| Crystal | Functional | Remark | Result |
|---|---|---|---|
| SiCl(CH3)3 on the (111) surface of nickel | RPBE//rev-vdW-DF2 | the same calculation in rev-vdW-DF2 missed its lab check | ΔE_ads (negative for stable adsorption) 0.34 eV; energy of formation from CH4(g), SiH4(g), HCl(g) and H2(g) 0.43 eV |
| C2 on the (10-15) surface of ruthenium | optB88-vdW//rev-vdW-DF2 | the same calculation in rev-vdW-DF2 missed its lab check | E_f (vs. CH4(g), H2(g)) 2.05 eV |